compound	symmetry	system	method	E_surf [J m-2]
Tl4SiS4	Cc, No. 9	(11-1) slab	r2SCAN+rVV10	0.22
Sr3Cu4Zn4	Immm, No. 71	(411) slab	r²SCAN	0.73
Nb5Ga3	I4/mcm, No. 140	(112) slab	r²SCAN	2.30
BiIn3Te2	I4/mmm, No. 139	(211) slab	r2SCAN+rVV10	0.51
ScNbNi2Ge2	R3m	(01-12) surface, no spin	r²SCAN	2.02
MgHgZn2O4	I-42m, No. 121	(110) slab	r²SCAN	0.95
Li2EuGeS4	I-42m	(100) surface	r²SCAN	0.50
DyAl2Ge2	P-3m1, No. 164	(10-11) slab	r²SCAN	0.79